Calculated properties

| compound | symmetry | system | functional | remark | formation energy [eV per atom] | expt. |
|---|---|---|---|---|---|---|
| BiGaN2 | R-3m | - | DFT-PBE | - | 0.58 | - |
| AgBiH4O4 | P2/m | - | vdW-DF2 | doubtful: it includes the strain energy of another functional's geometry | -0.91 | - |
| Pb2BiTaO6 | Pmm2 | - | DFT-PBEsol | doubtful: it includes the strain energy of another functional's geometry | -1.77 | - |
| orthorhombic perovskite strontium zirconium trioxide | Pnma | - | MACE-MPA-0 (machine-learned potential) | - | -3.41 | formation enthalpy -1767.3 kJ/mol (298 K) |
| C2SiTa | P3m1 | P3m1 atomic arrangement with 12% mixed pairs | DFT (r2SCAN) | doubtful: it includes the strain energy of another functional's geometry | -0.15 | - |
| WSnTe4 | P3m1 | - | rev-vdW-DF2 | - | 0.12 | - |
| Mn-Fe-Ni compound Mn3Fe2Ni5 | P4/mmm | - | DFT-PBE | - | -0.01 | - |
| zirconium tungsten nitride ZrW5N6 | C2/m | - | DFT-PBEsol | - | -0.38 | - |